## hexagonal 4H-SiC with Al at a doping level of 10^18.3 cm⁻³ (growth conditions: 1600 °C, anion share 1)
Our DFT code (r2SCAN) results
remark: an upper limit
log₁₀(compensating charge density/cm⁻³): 12

## Cu2O, doped with 10^15 cm⁻³ N, grown at 780 °C with anion share 0.5
HSE06 defect energies in mass-action equilibrium results
log₁₀(compensating charge density/cm⁻³): 13.02

## WS2:Nb ([Nb] = 10^15.6 cm⁻³, growth temperature 900 °C, anion share 0)
VASP (PBEsol with hybrid band edges) results
remark: an upper limit
log₁₀(compensating charge density/cm⁻³): 12

## WSe2, doped with 10^20.7 cm⁻³ Ta, grown at 1100 °C with anion share 0.7
VASP (PBEsol with hybrid band edges) results
remark: an upper limit
log₁₀(compensating charge density/cm⁻³): 12

## Ga-doped Ge (10^20.15 cm⁻³) grown at 750 °C
HSE (25% exact exchange in Si, 33% in Ge) defect energies in mass action results
remark: an upper limit
log₁₀(compensating charge density/cm⁻³): 12

## SnSe:Na ([Na] = 10^16 cm⁻³, growth temperature 300 °C, anion share 1)
Our DFT code (r2SCAN) results
remark: an upper limit
log₁₀(compensating charge density/cm⁻³): 12